{"formula": "Ge3SiO8", "sg": "Cmmm", "case": "+1% biaxial strain in the (001) plane", "xc": "GGA-PBE", "m_e* [m0]": 0.25}
{"formula": "trigonal GeSi5C6", "sg": "P3m1", "xc": "GFN1-xTB (tight binding)", "m_e* [m0]": 0.69}